Calculations on ZrSn3Te4S4 [P2/m] with DFT (LDA) yield a DOS near E$_F$ (about ±0.4 eV) of 0.328 states/eV per atom.